Simulation summary

Calculations on Al$_{15}$Si$_4$ in I$\bar{4}$3d with r2SCAN yield a ΔE$_f$ of 0.19 eV per atom.
With r2SCAN, we obtain for TaC in P63/mmc a ΔE$_f$ of -0.68 eV per atom. In the lab, TaC (Fm-3m) shows a formation enthalpy of -0.7442 eV/atom (298 K).
Calculations on NbVO$_5$ in P4/n with r2SCAN+U yield a ΔE$_f$ of -2.67 eV per atom.
Calculations on lead niobate (PbNb$_2$O$_6$) in Amm2 with r2SCAN+rVV10 yield a ΔE$_f$ of -2.60 eV per atom.
With r2SCAN, we obtain for Sc$_3$GeB in P4/mbm a ΔE$_f$ of -0.60 eV per atom.
Calculations on Pt6GaAl in Fm-3m with r2SCAN yield a ΔE$_f$ of -0.59 eV per atom.
With r2SCAN+rVV10, we obtain for Bi$_2$Sn$_2$Te$_3$ in R$\bar{3}$m a ΔE$_f$ of -0.17 eV per atom.
With PBEsol, we obtain for In$_4$GaPb$_5$ in P4/mmm a ΔE$_f$ of 0.02 eV per atom.